First-principles data

1. As2 Cd1 Mg1 Na2 [P4̄m2]: PET-OMAD-S (machine-learned potential) bulk modulus K 35 GPa